First-principles data

| Compound | Symmetry | System | Method | Remark | Result |
|---|---|---|---|---|---|
| Mg2Zn5O7 | Cm | +2.4% biaxial strain in the (001) plane | PBEsol | - | first-shell O bond distance (max.) 2.002 Å; strain perpendicular to the (001) plane -2.063 % |
| Ag2CuSn | P3m1 | at 10 GPa | r2SCAN | - | ΔV/V -8.834 % |
| Ba2FeTaO6 | P4/mmm | -4.5% uniaxial strain along [110] | SCAN | not the ground state | average DOS within approximately ±0.2 eV of the Fermi level 0.152 states/eV per atom; spin polarisation near the Fermi level -69.93 %; maximum local spin moment 3.903 Bohr magnetons |
| SnSeS | - | sheet, +0.75% biaxial strain in its plane | LDA | - | calculated minimum direct band gap 0.912 eV |